Computed values

[PBEsol on rescaled r2SCAN geometries (VASP)] Ge (Fd-3m), B on Ge's site at the extrinsic stacking fault on (111), charge 0, with its carrier, as in a heavily doped crystal (remark: not checked against measurements): segregation energy at the site closest to the fault plane (negative = bound) = 0.002 eV
[RPBE on r2SCAN geometries] Ru (Fm-3m), Li substituting for Ru at the (111) coherent twin boundary (remark: not checked against measurements; the reference site may not be converged): segregation energy at the site closest to the fault plane (negative = bound) = 0.012 eV, segregation energy at the lowest-energy site near the fault (negative = bound) = -0.117 eV
[r2SCAN] W (Im-3m), rhenium on the tungsten sublattice at the γ_us configuration for (110) slip by 1/2[1-11] (remark: not checked against measurements): segregation energy at the site closest to the fault plane (negative = bound) = -0.218 eV, Δγ per 1% of sites (dilute random solution estimate) = -16.7 mJ/m²
[r2SCAN (VASP)] Al (Fm-3m), substitutional Li on the Al site at the (111) intrinsic stacking fault (remark: not checked against measurements): segregation energy at the site closest to the fault plane (negative = bound) = -0.024 eV
[PBEsol on r2SCAN geometries] Rh (Fm-3m), substitutional Cu on the Rh site at the (111) intrinsic stacking fault (remark: not checked against measurements): segregation energy at the site closest to the fault plane (negative = bound) = -0.136 eV
[r2SCAN] Mo (Im-3m), Ir on Mo's site at the top of the slip by 1/2[11-1] on (112) (remark: not checked against measurements): segregation energy at the site closest to the fault plane (negative = bound) = -0.920 eV
[RPBE on r2SCAN geometries] Ir (Fm-3m), La on Ir's site at the intrinsic stacking fault on (111) (remark: not checked against measurements): segregation energy at the site closest to the fault plane (negative = bound) = -0.413 eV
[r2SCAN] GaN (P63mc), As on N's site at the inversion domain boundary of the type IDB* on (10-10), charge 0 (remark: not checked against measurements): segregation energy at the site closest to the fault plane (negative = bound) = 0.182 eV, segregation energy at the lowest-energy site near the fault (negative = bound) = -0.024 eV
[RPBE on rescaled r2SCAN geometries (VASP)] Au (Fm-3m), substitutional Zn on the Au site at the (111) intrinsic stacking fault (remark: not checked against measurements): segregation energy at the site closest to the fault plane (negative = bound) = -0.014 eV
[BEEF-vdW on rescaled rev-vdW-DF2 geometries] one Sn-for-Si substitution 2.7 Å deep in IrSi(011) with Si termination, lattice constants ordered b < a < c (remark: the same calculation in rev-vdW-DF2 missed its lab check on pure metals; reference state: a whole plane shifted sideways, so it may depend on the slab's size): segregation energy relative to the equivalent site 4.5 Å below the surface (negative if this site is favored) = -0.12 eV
[PBEsol on r2SCAN geometries] BN (F-43m), Ca on B's site at the coherent twin boundary on (111), a rotation twin, charge -1 (remark: not checked against measurements): dopant segregation energy at the site closest to the fault plane, taken from the side of the polar fault with the lower dopant energy, negative values meaning segregation is favored = -0.111 eV, minimum segregation energy over sites near the planar fault, for the side of the polar fault on which the defect has the lower energy, negative if bound to the fault = -0.750 eV
[PBEsol on r2SCAN geometries] RuAl (Pm-3m), Ru_Al at the (110) APB, shift vector 1/2[1-11], laterally offset from the ideal fault structure (remark: not checked against measurements): segregation energy at the site closest to the fault plane (negative = bound) = -0.525 eV
[PBEsol on r2SCAN geometries] Ta (Im-3m), Te substituting for Ta at the (112) coherent twin boundary, after a lateral shift from the ideal structure (remark: not checked against measurements; the reference site may not be converged): segregation energy at the site closest to the fault plane (negative = bound) = -0.172 eV
[PBEsol on r2SCAN geometries] Nb (Im-3m), tungsten on the niobium sublattice at the γ_us configuration for (110) slip by 1/2[1-11] (remark: not checked against measurements): segregation energy at the site closest to the fault plane (negative = bound) = 0.221 eV, segregation energy at the lowest-energy site near the fault (negative = bound) = -0.011 eV
[BEEF-vdW on rescaled rev-vdW-DF2 geometries] O substituting for one Co atom at a depth of 0.9 Å in Co/Si-terminated CoSi(100), off-site relaxation of O (remark: the same calculation in rev-vdW-DF2 missed its lab check on pure metals): segregation energy relative to the equivalent site 4.3 Å below the surface (negative if this site is favored) = -2.57 eV
[r2SCAN+rVV10 on rescaled rev-vdW-DF2 geometries] MnP-type RhSi(011) slab in which one Rh atom 0.8 Å below the Si-terminated surface is replaced by As, lattice parameters b < a < c, As moves off the lattice site on relaxation (remark: the same calculation in rev-vdW-DF2 missed its lab check on pure metals; metastable, as the impurity lies lower away from the site; reference state: a whole plane shifted sideways, so it may depend on the slab's size): segregation energy relative to the equivalent site 3.3 Å below the surface (negative if this site is favored) = -1.43 eV
[RPBE on r2SCAN geometries] Al3Sc (Pm-3m), Sc-site Al at the (111) superlattice intrinsic stacking fault, fault vector 1/3[-1-12] (remark: not checked against measurements): segregation energy at the site closest to the fault plane (negative = bound) = -0.332 eV
[r2SCAN (VASP)] SiC (P6_3mc), indium substituting for silicon at a double Shockley-type stacking fault on (0001), (6,2) in Zhdanov notation,, 4H polytype, Zhdanov notation read towards the Si face, charge state -1 (remark: not checked against measurements; uncertain by about 0.01 eV from the potential step across the fault): segregation energy (on the site nearest the fault plane, negative if bound, from the bulk's hexagonal site, from the side of the polar fault on which the guest's energy is lower) = 0.222 eV, segregation energy (on the lowest site near the fault, negative if bound, from the bulk's hexagonal site, from the side of the polar fault on which the guest's energy is lower) = 0.084 eV
[RPBE on r2SCAN geometries] RhAl (Pm-3m), Nb on Al's site at the antiphase boundary on (110), with a shift of 1/2[1-11], after sliding sideways from the ideal structure (remark: not checked against measurements): segregation energy at the site closest to the fault plane (negative = bound) = -0.852 eV
[PBEsol on rescaled r2SCAN geometries (VASP)] GaP (F-43m), In_Ga at the (110) APB, after a lateral shift from the ideal structure, charge state 0 (remark: not checked against measurements; the reference site may not be converged): segregation energy at the site closest to the fault plane (negative = bound) = 0.013 eV, segregation energy at the lowest-energy site near the fault (negative = bound) = -0.075 eV
[RPBE on r2SCAN geometries] Os (P6_3/mmc), S substituting for Os at the I2 intrinsic stacking fault on (0001) (remark: not checked against measurements; the reference site may not be converged; a lower structure may be missing): segregation energy at the site closest to the fault plane (negative = bound) = -0.533 eV
[BEEF-vdW on rescaled rev-vdW-DF2 geometries] one B atom in Cu(110) (substitutional site, top surface layer) (remark: the same calculation in rev-vdW-DF2 missed its lab check on pure metals; reference state: a whole plane shifted sideways, so it may depend on the slab's size): segregation energy relative to the equivalent site 3.7 Å below the surface (negative if this site is favored) = -0.66 eV
[BEEF-vdW on rescaled rev-vdW-DF2 geometries] W in place of one N atom in the top plane of the N-terminated ε-TaN(10-11) surface, W relaxes off the site (remark: the same calculation in rev-vdW-DF2 missed its lab check on pure metals; reference state: metastable, as a structure with a displaced host atom lies over 1 eV lower): segregation energy relative to the equivalent site 4.8 Å below the surface (negative if this site is favored) = -5.09 eV
[r2SCAN (VASP)] AlN (F-43m), substitutional P on the N site at the (111) intrinsic stacking fault, net charge 0 e (remark: not checked against measurements): segregation energy at the site closest to the fault plane (negative = bound) = 0.238 eV, segregation energy at the lowest-energy site near the fault (negative = bound) = -0.039 eV, change in the fault energy per 1% of sites (of the N sites, estimated for a dilute random solution) = 2.7 mJ/m²
[RPBE on r2SCAN geometries] Ag (Fm-3m), bismuth on the silver sublattice at the γ_us configuration for (111) slip by 1/6[11-2] (remark: not checked against measurements): segregation energy at the site closest to the fault plane (negative = bound) = -0.080 eV
[BEEF-vdW on rescaled rev-vdW-DF2 geometries] NbSi2(10-12) slab with one Sb atom substituted at the Nb site 1.2 Å below its Si-terminated surface, off-site relaxation of Sb (remark: the same calculation in rev-vdW-DF2 missed its lab check on pure metals; reference state: metastable, as a structure with a displaced host atom lies lower): segregation energy relative to the equivalent site 4.1 Å below the surface (negative if this site is favored) = -3.23 eV
[RPBE on r2SCAN geometries] Re (P6_3/mmc), Pd substituting for Re at the I2 intrinsic stacking fault on (0001) (remark: not checked against measurements): segregation energy at the site closest to the fault plane (negative = bound) = 0.171 eV, segregation energy at the lowest-energy site near the fault (negative = bound) = 0.004 eV
[RPBE on r2SCAN geometries] TaSi2 (P6_222), Pt replacing Ta at a stacking fault with (0001) fault plane, fault vector 1/6[2-1-10] (remark: not checked against measurements): segregation energy at the site closest to the fault plane (negative = bound) = 0.171 eV, segregation energy at the lowest-energy site near the fault (negative = bound) = -0.441 eV
[r2SCAN+rVV10 on rescaled rev-vdW-DF2 geometries] substitutional Ge at a top-layer Al site of the Al-terminated NiAl(100) surface (remark: the same calculation in rev-vdW-DF2 missed its lab check on pure metals): segregation energy relative to the equivalent site 5.7 Å below the surface (negative if this site is favored) = -0.89 eV
[r2SCAN+rVV10 on rescaled rev-vdW-DF2 geometries] one C-for-Si substitution 1.5 Å deep in CoSi2(111) with Si termination (remark: the same calculation in rev-vdW-DF2 missed its lab check on pure metals; the thin clean slab is slightly more stable with its upper planes slid; a whole plane shifted sideways, so it may depend on the slab's size; reference state: a whole plane shifted sideways, so it may depend on the slab's size): segregation energy relative to the equivalent site 6.1 Å below the surface (negative if this site is favored) = -0.10 eV
[HSE06 on r2SCAN geometries (VASP)] GaAs (F-43m), interstitial Li at the antiphase boundary on (110), after sliding sideways from the ideal structure, charge +1 (remark: not checked against measurements): ΔE_seg, most favourable site in the fault, negative values favouring segregation = 0.045 eV, segregation energy at the lowest-energy site near the fault (negative = bound) = -0.013 eV
[r2SCAN] Pt (Fm-3m), Hf on Pt's site at the coherent twin boundary on (111) (remark: not checked against measurements): segregation energy at the site closest to the fault plane (negative = bound) = -0.033 eV, segregation energy at the lowest-energy site near the fault (negative = bound) = -0.093 eV